DFT results

Au3 Ca2 Pt1 in R-3m; r2SCAN+SOC; density of electronic states g(E) within roughly 0.2 eV on either side of the Fermi level 0.464 states/eV per atom
CdZrSeO6 in P312; LDA+U (remark: without LO-TO splitting); highest-frequency Γ mode without LO–TO splitting 686 1/cm
Au1 La1 S2 in C2/m; r2SCAN+D4; computed minimum direct band gap 1.915 eV
Bi1 Br3 Cl3 Li2 Rb1 in P1, (100) in-plane biaxial strain of -1%; HSE06 hybrid DFT; computed electronic band gap 4.50 eV